{"formula": "TaCrSi", "sg": "Pnma", "xc": "HSE06", "HSE06 band gap [eV]": 0.00}